With BLYP, we obtain for rocksalt MnO a calculated least direct gap of 1.37 eV.